r2SCAN-D4/SMD//B3LYP-D4 gives the cleavage of the Ta–O bond by aqueous H2PO4⁻ in the TaO(OH)2-OTaO(OH)2 cluster model of Ta2O5 (3 further explicit waters, etchant at 1 mol/L, a path on which the metal first binds the new group) (remark: this method missed its lab check; the metal has fewer neighbors than in many solids, so may react far more easily than its film; the metal may hold too few waters; ωB97M-V's barriers on metals are below measured ones; forms with a further bridge, which can be much lower, were left out) a Gibbs energy barrier at 25 °C (largest rise from the reactants or any minimum reached first, even off the path) of 57.3 kJ/mol and a log10 of the Eyring rate per bond in s⁻¹ (25 °C, 1 mol/L of etchant) of 2.8. ωB97M-V/SMD//B3LYP-D4 predicts that the aqueous cleavage of the Si-O bond of Si-OH at a corner of the cube Si8O12, whose other corners bear H (a cluster model of SiO2) by HF (3 further explicit waters, etchant at 1 mol/L, an alternative to the lowest path found, associative path) (remark: this method missed its lab check) has a Gibbs energy barrier at 25 °C (largest rise from the reactants or any minimum reached first) of 66.7 kJ/mol.